| crystal | symmetry | measured | functional | result |
|---|---|---|---|---|
| Mg<sub>6</sub>CoFe<sub>17</sub>O<sub>31</sub>N | P1, No. 1 | - | DFT (r2SCAN) | shear elastic modulus 73 GPa; tensile modulus 193 GPa |
| Rh<sub>2</sub>Si | Fm-3m, No. 225 | Rh2Si (α-Co2Si type, Pnma): density = 9.9 g/cm³ | DFT (PBEsol) | calculated density 9.08 g/cm^3; energy relative to competing phases 81 meV atom⁻¹; DOS at the Fermi level 0.72 per eV per atom |
| MoPdAg2 | P4/nmm | - | DFT (r2SCAN) | formation enthalpy -0.02 eV per atom |
| ZrPt<sub>3</sub>Si | P4/nmm, No. 129 | - | DFT (r2SCAN) | total magnetic moment per atom 0.00 μB/atom |
| BaPd<sub>3</sub>Si<sub>5</sub> | P2<sub>1</sub>3, No. 198 | - | DFT (r2SCAN) | volume 17.6 Å3/atom |
| BaCuSeS | Cmce | - | DFT (r2SCAN) | calculated density 5.55 g/cm^3; energy relative to competing phases 83 meV atom⁻¹; atomisation energy per atom 4.11 eV per atom |
| inverse trirutile V<sub>2</sub>WO<sub>6</sub> | - | - | r2SCAN+U | shear elastic modulus 99.7 GPa; tensile modulus 261 GPa |
| Ti<sub>2</sub>Co<sub>2</sub>NiCuInGa | Pmm2, No. 25 | - | DFT (r2SCAN) | volume 13.4 Å3/atom |
| MnFeCo | I4mm | - | DFT (r2SCAN) | max. atomic moment 3.43 Bohr magnetons; saturation magnetic polarisation J<sub>s</sub> 2.52 T; abs((N_↑ − N_↓)/(N_↑ + N_↓)) at E<sub>F</sub> 58 %; energy advantage of parallel spin alignment over the best alternative arrangement 34 meV per magnetic atom |
| NiFeHTeO<sub>6</sub> | P2<sub>1</sub>, No. 4 | - | r2SCAN+U | shear elastic modulus 86 GPa; tensile modulus 219 GPa |
| Yb2MoN4 | I4/mmm | - | DFT (r2SCAN) | calculated density 9.23 g/cm^3; energy relative to competing phases 232 meV atom⁻¹; atomisation energy per atom 5.01 eV per atom; DOS at the Fermi level 0.52 per eV per atom |
| MgIrAs<sub>2</sub>Se<sub>6</sub> | P2<sub>1</sub>, No. 4 | - | r2SCAN+rVV10 | calculated smallest direct gap 0.93 eV |